Within r²SCAN+rVV10//rev-vdW-DF2, the reaction 11 Al(C2H5)3(g) + 2 Ta(CH3)3Cl2(g) → Ta2Al(s) + 6 Al(C2H5)2(CH3)(g) + 4 Al(C2H5)2Cl(g) + 13/2 C2H4(g) + 13/2 C2H6(g) (remark: this method missed its lab check, putting depositions too far uphill) is found to have a ΔE$_{rxn}$ (electronic) of -2.00 eV, a reaction free energy at 200 °C with each gas at 1 bar of -8.84 eV, a reaction free energy at 300 °C with each gas at 1 bar of -10.20 eV and a reaction free energy at 400 °C with each gas at 1 bar of -11.52 eV. wz-Al$_{0.67}$Sc$_{0.33}$N with a cation-site La concentration of 16.7% ((0001) film, in-plane biaxial strain -1%, a single quasi-random Al$_{24}$Sc$_{16}$La$_{8}$N$_{48}$ configuration) was studied in DFT (LDA) (remark: not checked against measurements), where its open-circuit LA velocity along c, v$_{L}$^D equals 7.22 km/s. Within DFT-r2SCAN, an O atom (bonded to 2 In and 2 Zn; 3.43 Å from the defect) at an O vacancy (charge +2; the missing O was bonded to 2 In and 1 Zn; nearest metals Zn at 2.2 Å, In at 2.3 Å, In at 2.7 Å, Zn at 3.2 Å and In at 3.3 Å) in amorphous In-Ga-Zn-O (In:Ga:Zn = 5:1:3) (remark: not checked against measurements; a learned potential made the glass; without the cell's charged background, about 0.2 eV higher per unit of positive charge; with the core hole its sign may differ) is found to have an O 1s BE shift (initial state only) vs. mean O BE of the defect-free film of 0.30 eV and an initial-state O 1s core-level binding energy shift relative to the same atom in the defect-free structure of 0.11 eV. Within PBE0-D3(BJ)//ωB97X-D3(BJ), the gas-phase dissociation dmbd → CH3C(CH2)CCH2 + CH3 (parent molecule: 2,3-dimethyl-1,3-butadiene) (remark: not checked against measurements) is found to have an energy required to break the bond at T = 0 K of 3.71 eV.